Cs3Co2Al4F21 in C222_1; r2SCAN+rVV10 (remark: the magnetic order is undecided); maximum on-site magnetic moment 3.11 μ_B; magnetisation μ0M 0.11 T; magnetic energy difference ΔE = E_other − EFM (lowest-energy other order) -1 meV per magnetic atom
GdPd6Hg in Fm-3m; r2SCAN meta-GGA; maximum on-site magnetic moment 7.00 μ_B; magnetisation μ0M 0.00 T; magnitude of the spin polarisation P at the Fermi energy 0.0 %; magnetic energy difference ΔE = E_other − EFM (lowest-energy other order) -1 meV per magnetic atom
CoMnN2 in R3m; r2SCAN meta-GGA; maximum on-site magnetic moment 2.06 μ_B; magnetisation μ0M 0.00 T; magnitude of the spin polarisation P at the Fermi energy 65 %
CeFeSnH2 in Cmcm; r2SCAN meta-GGA; maximum on-site magnetic moment 1.96 μ_B; magnetisation μ0M 0.00 T; magnitude of the spin polarisation P at the Fermi energy 0.0 %; magnetic energy difference ΔE = E_other − EFM (lowest-energy other order) -16 meV per magnetic atom